Simulation summary

Compound	Symmetry	Case	Functional	Seebeck coefficient with 10¹⁹ electrons per cm³ at 900 K by AMSET [μV/K]	Peak power factor with electrons at 900 K by AMSET [μW/(cm K²)]	Peak power factor with electrons at 900 K by AMSET along the best axis [μW/(cm K²)]	Ratio of the best axis's peak power factor with electrons at 900 K by AMSET to the worst axis's at that doping	Peak figure of merit with electrons at 900 K for an assumed lattice
Sc2O3	R-3c, rhombohedral	temperature: 900, bands: hse06, carriers: electrons, doping: 19	AMSET without the carriers' screening of phonons (r2SCAN's bands fitted to HSE06's, with spin-orbit coupling)	-637	7.0	8.9	2.8	0.56
MgAs4	P41212	temperature: 900, bands: hse06, carriers: electrons, doping: 19	AMSET without the carriers' screening of phonons (r2SCAN's bands fitted to HSE06's, with spin-orbit coupling)	-526	39.3	52.3	3.7	1.63
Hf4Zr6Rh9AuPb2Bi8	P-4, tetragonal	temperature: 900, bands: hse06, carriers: electrons, doping: 19	AMSET without the carriers' screening of phonons (r2SCAN's bands fitted to HSE06's, with spin-orbit coupling)	-561	37.8	69.0	2.9	1.76
Bi6TeO12	R-3, rhombohedral	temperature: 900, bands: hse06, carriers: electrons, doping: 19	AMSET without the carriers' screening of phonons (r2SCAN's bands fitted to HSE06's, with spin-orbit coupling)	-496	2.6	3.5	1.7	0.22
Au3TaTe4	P-43m, cubic	temperature: 900, bands: hse06, carriers: electrons, doping: 19	AMSET without the carriers' screening of phonons (r2SCAN's bands fitted to HSE06's, with spin-orbit coupling)	-630	18.5	18.5	1.0	1.23
SnWO4	Pnna, orthorhombic	temperature: 900, bands: hse06, carriers: electrons, doping: 19	AMSET without the carriers' screening of phonons (r2SCAN's bands fitted to HSE06's, with spin-orbit coupling)	-507	3.5	6.6	75.0	0.26
α-HgS	-	temperature: 900, bands: hse06, carriers: electrons, doping: 19	AMSET without the carriers' screening of phonons (r2SCAN's bands fitted to HSE06's, with spin-orbit coupling)	-369	10.1	12.6	1.4	0.46
KBaBiUO7	Imma	temperature: 900, bands: hse06, carriers: electrons, doping: 19	AMSET without the carriers' screening of phonons (r2SCAN's bands fitted to HSE06's, with spin-orbit coupling)	-613	7.5	22.0	104.4	0.53
SrLa2C6	P21/c, monoclinic	temperature: 900, bands: hse06, carriers: electrons, doping: 19	AMSET without the carriers' screening of phonons (r2SCAN's bands fitted to HSE06's, with spin-orbit coupling)	-480	11.0	22.5	12.0	0.71
Zn2GeSe4	I-42m	temperature: 900, bands: hse06, carriers: electrons, doping: 19	AMSET without the carriers' screening of phonons (r2SCAN's bands fitted to HSE06's, with spin-orbit coupling)	-408	7.5	10.2	4.5	0.51
Cd2Te3O8	C2/c, monoclinic	temperature: 900, bands: hse06, carriers: electrons, doping: 19	AMSET without the carriers' screening of phonons (r2SCAN's bands fitted to HSE06's, with spin-orbit coupling)	-508	1.9	3.9	6.3	0.16
Cs2ZnO2	Ibam, orthorhombic	temperature: 900, bands: hse06, carriers: electrons, doping: 19	AMSET without the carriers' screening of phonons (r2SCAN's bands fitted to HSE06's, with spin-orbit coupling)	-303	1.4	1.5	1.1	0.11
ordered W0.5Mo0.5O3	Pc, monoclinic	temperature: 900, bands: hse06, carriers: electrons, doping: 19	AMSET without the carriers' screening of phonons (r2SCAN's bands fitted to HSE06's, with spin-orbit coupling)	-484	9.1	11.1	1.6	0.49
Hg3Zn4Se7	P63	temperature: 900, bands: hse06, carriers: electrons, doping: 19	AMSET without the carriers' screening of phonons (r2SCAN's bands fitted to HSE06's, with spin-orbit coupling)	-164	4.3	4.7	1.2	0.30
Ba2ThTe4	Pbam, orthorhombic	temperature: 900, bands: hse06, carriers: electrons, doping: 19	AMSET without the carriers' screening of phonons (r2SCAN's bands fitted to HSE06's, with spin-orbit coupling)	-386	2.6	6.3	11.1	0.21
YCuZnAs2	P3m1, trigonal	temperature: 900, bands: hse06, carriers: electrons, doping: 19	AMSET without the carriers' screening of phonons (r2SCAN's bands fitted to HSE06's, with spin-orbit coupling)	-140	66.4	95.2	7.9	1.74